DFT results

SevenNet-l3i5 (machine-learned potential) gives TaTi in P4/nmm a formation energy from the elements of 0.04 eV/atom.